Calculated properties

| crystal | system | method | remark | harmonic normal-mode frequency [cm⁻¹] |
|---|---|---|---|---|
| alpha-cristobalite SiO₂ (101) surface carrying 4.9 × 10¹⁴ single silanols/cm² | band of the O-H stretch of weakly hydrogen-bonded OH bonded to Hf and Si (one mode per cell) at the reacting site after the step Hf-O-H* + AlMe3 → Hf-O-AlMe2* + CH4 (earlier: HfCl4 binds at O-H and loses Cl as HCl, then H2O replaces the grafted group's Cl with OH, releasing HCl (three times)), supercell cross-section 1.6 nm² | GGA-PBEsol | such values missed their lab check in r2SCAN+rVV10; the product may have lower forms | 2950 |